[PBE] TiSTe, 2D sheet, isotropic in-plane strain of +2%: mean nearest-neighbor separation = 2.554 Å, thickness t measured between outermost atomic centres = 3.042 Å, shortest Ti–X distance (X in the first shell) = 2.417 Å, maximum distance from Ti to its first-shell neighbors = 2.417 Å